DFT results

## (11-20)-oriented ordered GeS₀.₅Te₀.₅ surface in R3m, 6.0 Å slab
HSE06 hybrid DFT results
ionization potential: 4.93 eV

## RhCo₂Ni₉ in P4/mmm, Pt_Rh defect, on 1 of 4 sublattice sites
DFT (PBEsol) results
N(E) within ~0.4 eV of E_F: 1.421 states/eV per atom
near-E_F spin polarization: -60.45 %
M_tot per cell: 39.63 μ_B
largest on-site spin moment: 1.790 μ_B

## Pd₂Cu₃Ag₂ in Cm
r2SCAN meta-GGA results
average bond length from Ag to its 12 closest atoms: 2.727 Å
average bond length from Cu to its 12 closest atoms: 2.713 Å

## LaY₂Ni₂Au₂ in P-1
MACE-MPA-0 (machine-learned potential) results
G_H: 23.33 GPa
E_Hill: 63.25 GPa
largest normal-mode wavenumber at the simulation cell's Brillouin-zone center: 212.0 1/cm
E_mix (ref. La₃Ni₂Au₂ and Y₃Ni₂Au₂, both C2/m): 10.82 meV atom⁻¹
Poisson's ratio ν_H in the Hill approximation: 0.356
polycrystalline P-wave velocity: 3.450 km s⁻¹

## Sr₂Pt₃PdAl₄ in P-4m2, neutral Pt_Al defect (site 1 of 3), 30-atom supercell, elemental reference states
MACE-MPA-0 (machine-learned potential) results
E_f: 0.78 eV

## Sr₃Sc₂Cu₂O₅Se₂ in I4/mmm, Sb_Se defect, on 1 of 4 sublattice sites
DFT (PBEsol) results
substitution energy: 1.75 eV

## NaTi₂O₄ in Fd-3m, neutral V_Na defect, 28-atom supercell, elemental reference states
r2SCAN meta-GGA results
E_f: 1.84 eV

## YGeBi in Cmcm, neutral Bi vacancy, 30-atom cell
HSE06 hybrid DFT results
remark: doubtful
N(E) within ~0.4 eV of E_F: 0.289 states/eV per atom

## TiAuAl in I4mm
r2SCAN meta-GGA results
ΔE_f: -0.47 eV atom⁻¹

## trirutile-type Li₂GeF₆
DFT (PBEsol) results
calculated largest energy gap near the Fermi level: 6.026 eV
calculated HOMO-LUMO energy gap ΔE_HL: 6.026 eV

## (010)-oriented CdZnSeTe surface in Cc, 12.9 Å slab
HISS results
EA: 3.68 eV

## Rh₅Zn in P4/mmm
r2SCAN+D3(BJ)-ATM results
N(E) within ~0.2 eV of E_F: 1.200 states/eV per atom

## (001)-oriented Ba₃CaMg surface in Cmcm, 6.2 Å slab
HSE06 hybrid DFT results
N(E) within ~0.2 eV of E_F: 0.981 states/eV per atom

## Cs2CuAuCl2Br4 in I4/mmm
PET-MAD-S 1.6+D3(BJ) (machine-learned potential) results
elastic stiffness constant C44: 9.01 GPa
Poisson's ratio ν_H in the Hill approximation: 0.264
polycrystalline P-wave velocity: 2.538 km s⁻¹
polycrystalline transverse sound velocity: 1.438 km s⁻¹
Debye temperature from elastic wave velocities: 152.5 K

## (100)-oriented Mg₇Zn₂Al₂ surface in C2/m, 10.6 Å slab
r2SCAN-L results
N(E) within ~0.2 eV of E_F: 0.425 states/eV per atom

## wurtzite InP in P6₃mc, As_P defect, on 1 of 18 sublattice sites
r2SCAN meta-GGA results
a-axis length: 4.177 Å
unit cell dimension c: 6.859 Å
avg. dopant–NN distance (4 neighbors): 2.620 Å
volume change per atom: 0.558 %

## HfZrS₂Te₂ in P2/m, isolated sheet, 1-layer slab
rVV10 results
WF: 5.15 eV

## MoFeGa in P-62m, neutral V_Mo defect, 27-atom supercell, elemental reference states
r2SCAN meta-GGA results
remark: doubtful
E_f: 0.84 eV

## (010)-oriented double perovskite Sr₂YSbO₆ surface, 11.7 Å slab
DFT (PBEsol) results
surface energy σ: 1.28 J/m^2

## (010)-oriented GaTaO₄ surface in Pna2₁, 4.6 Å slab
r2SCAN meta-GGA results
calculated min. direct gap: 3.994 eV

## SrCu₂B₂O₆ in I4/mcm, Ge_B defect, on 1 of 8 sublattice sites
N12 results
remark: not the ground state
M_tot per cell: 4.932 μ_B
largest on-site spin moment: 0.534 μ_B

## Mo₃Co₅ in Cmmm
r2SCAN meta-GGA results
atomic volume: 12.0 A^3/atom

## Hf3Cu in P4/mmm, (110) surface, 11.0 Å film
r2SCAN+rVV10 results
surface energy σ: 2.14 J/m^2

## ordered Hf₀.₂₅Zr₀.₇₅C in R-3m, P_C defect (next to 6 Zr), on 1 of 16 sublattice sites
mBEEF results
substitution energy: 0.23 eV